Crystal & Symmetry & System & Functional & Result \\
\hline
(210) ThPtZn surface & Pnma, no. 62 & - & PET-MAD & adsorption energy of intact CH$_4$ from a machine-learned potential, with geometries optimized by the same potential -0.46 eV \\
RhGeP & P21/c & (100) surface & PET-MAD & adsorption energy of intact CH$_4$ from a machine-learned potential, with geometries optimized by the same potential -0.18 eV; MLIP energy of adjacent coadsorbed CH$_4$ fragments (MLIP-relaxed structures) 0.94 eV \\